{"formula": "Si2GeO6", "sg": "No. 21", "xc": "r2SCAN meta-GGA", "remark": "doubtful: it includes the strain energy of another functional's geometry", "mixing energy relative to SiO2 and GeO2 in the P6222 structure [meV per atom]": 3.619}